Computed values

When As on Ga's site with added H near the interface of Al2O3 on As-terminated In0.5Ga0.5As(001) (interface 1 (Al$_2$O$_3$ on the upper As-terminated In$_{0.5}$Ga$_{0.5}$As(001) face), 5.5 Å into the In$_{0.5}$Ga$_{0.5}$As) is calculated with r2SCAN meta-GGA (remark: one site in one model; one charge is only metastable; the passivant doesn't stay bonded at the defect; the same calculation in HSE06 missed its lab check), the (+1/0) charge transition level above the VBM of In$_{0.5}$Ga$_{0.5}$As is 0.42 eV and the (+1/-1) charge transition level above the VBM of In$_{0.5}$Ga$_{0.5}$As is 0.39 eV.